rhombohedral KAcS2 [#166]; Pollmann-Büttner model on r²SCAN+rVV10, with the ions' screening; binding energy of the direct exciton including lattice screening: 0.2096 eV; phonon-screened direct exciton radius: 4.8 Å